Calculated properties

SnZrPb₂O₆ in P4/mmm / DFT-PBE / energy of formation: -1.84 eV/atom